Simulation summary

KNa3OBr2 (space group Immm) by DFT-PBEsol (remark: doubtful) => hole mass (harmonic mean over directions) 1.400 m_e
BiSbSe3, atomically thin sheet by DFT-PBEsol => hole mass (harmonic mean over directions) 0.799 m_e